Calculated properties

According to DFT (r2SCAN), Fe7Ge (Im-3m, No. 229) has a net spin moment of 2.3 μB/atom.
According to DFT (r2SCAN), the (0001) facet of Bi2S2Te (R3m, No. 160) has a surface energy γ of 0.1 J m-2.
At the hybrid DFT (HSE06) level, Al2CdN4Si (Pc, No. 7) shows a computed smallest direct band-gap energy Eg,dir of 3.74 eV and a computed band gap in the presence of spin-orbit coupling of 3.72 eV.
According to DFT (r2SCAN), the (001) facet of Li2MgNb4O8 (P2/m, No. 10) has a surface energy γ of 1.1 J m-2.
According to r²SCANh, O6Rh2W (P4_2/mnm, No. 136) has a net spin moment of 0.0 μB/atom.
According to DFT (r2SCAN), the (102) facet of CaCo2Zn2 (I4/mmm, No. 139) has a workfunction of 3.2 eV.
At the hybrid DFT (HSE06) level, MoO6TiZn (R3, No. 146) shows a mean atomic volume of 12 Å³ per atom.
At the DFT (r2SCAN) level, the (102) facet of CRhY (P4_2/mmc, No. 131) shows a workfunction of 3.5 eV.